formula & space group & system & method & remark & result & experiment \\
\hline
rhombohedral Y$_{2}$GeS & R-3m, rhombohedral & - & WC & - & ΔE$_{f}$ -1.57 eV/atom & - \\
tetragonal intermetallic MoAu$_{6}$Zn & P4/mmm, tetragonal & - & r2SCAN & - & ρ$_{calc}$ 16.16 g/cm^3; avg. NN distance r$_{NN}$ 2.865 Å; lattice constant a 4.163 Å; lattice constant c 7.963 Å; mean distance d$_{avg}$ of the 12 nearest atoms from the Au site 2.902 Å & - \\
orthorhombic Ta$_{2}$O$_{5}$ (tantalum oxide) & Pmmn, orthorhombic & ε_[010] = +1.5%, uniaxial & r2SCAN & - & lattice constant a 3.809 Å; unit-cell parameter b 13.20 Å; lattice constant c 3.865 Å; ρ$_{calc}$ 7.554 g/cm^3; avg. NN distance r$_{NN}$ 1.916 Å; shortest O–neighbor distance in the first coordination shell 1.884 Å & unstrained Ta2O5 (rhombic): density = 8.2 g/cm³ \\
cubic BaSrNb$_{2}$O$_{6}$ (barium strontium niobium oxide) & Fm-3m, cubic & at 10 GPa & PBEsol & - & lowest optical phonon frequency at Γ (imaginary shown as negative) 43.71 cm⁻¹ & - \\
hexagonal ScTiN (scandium titanium nitride) & P-6m2, hexagonal & using the ScZrN cell parameters & r2SCAN & without LO-TO splitting & ω$_{max}$(Γ) 534 cm⁻¹ & - \\
rhombohedral In$_{5}$NP$_{4}$ & R3m, rhombohedral & - & PBEsol & - & Voigt–Reuss–Hill shear modulus 30.90 GPa; Young's modulus (Voigt–Reuss–Hill average) 81.11 GPa; elastic tensor component C$_{11}$ 116.4 GPa; elastic tensor component C$_{12}$ 50.73 GPa; elastic tensor component C$_{13}$ 44.43 GPa; elastic tensor component C$_{33}$ 138.2 GPa & - \\
trigonal Al$_{4}$N$_{3}$P & P3m1, trigonal & at 3 GPa & r2SCAN+rVV10 & - & density of states N(E) averaged over approximately E$_{F}$ ± 0.2 eV 0.036 states/eV per atom & - \\
cubic intermetallic MgAgNiAl & F-43m, cubic & - & r2SCAN & - & ρ(300 K) 6.3 μΩ-cm & - \\
trigonal Ga$_{8}$P$_{4}$As$_{3}$Sb & P3m1, trigonal & - & PBEsol & - & ΔE$_{f}$ -0.29 eV/atom & - \\
orthorhombic Sc$_{2}$InGaN$_{4}$ (scandium indium gallium nitride) & Cmmm, orthorhombic & - & r2SCAN & - & calculated band-gap energy 0.99 eV & - \\
monoclinic intermetallic Y$_{6}$NiPdAg$_{4}$ & C2/m, monoclinic & - & WC & - & density of states N(E) averaged over approximately E$_{F}$ ± 0.4 eV 0.733 states/eV per atom & - \\
L12 Mn$_{3}$Ge & Pm-3m, cubic & -2% (001) biaxial strain & PBEsol & without LO-TO splitting & ω$_{max}$(Γ) 315 cm⁻¹ & - \\
tetragonal La$_{5}$TiIn$_{2}$N$_{2}$ (lanthanum titanium indium nitride) & I4/mmm, tetragonal & - & WC & doubtful: the average over energy may be far from the value at the Fermi level itself, and can even change the other way & density of states N(E) averaged over approximately E$_{F}$ ± 0.2 eV 0.641 states/eV per atom & - \\
orthorhombic Na$_{2}$AgCl$_{3}$ (sodium silver chloride) & Immm, orthorhombic & - & PET-OMat-S+D3(BJ) (machine-learned potential) & without LO-TO splitting & ω$_{max}$(Γ) 205 cm⁻¹ & - \\
TiMnCoGe & F-43m & - & PBEsol & - & ΔE$_{f}$ -0.51 eV/atom & - \\
tetragonal ordered Sr$_{0.5}$Ca$_{0.5}$O & P4/mmm, tetragonal & 1/1 SL & PBEsol+D3(BJ) & doubtful: it includes the strain energy of another functional's geometry & ΔE$_{f}$ -2.99 eV/atom & - \\